Calculated properties

We ran r²SCAN+rVV10 on Ag2 F7 N1 O1 in P1, triclinic and found that its modulus of rigidity is 12 GPa and its Young's modulus is 33 GPa. We ran PBEsol on P3 Sn4 in R-3m, rhombohedral and found that its modulus of rigidity is 40 GPa and its Young's modulus is 98 GPa.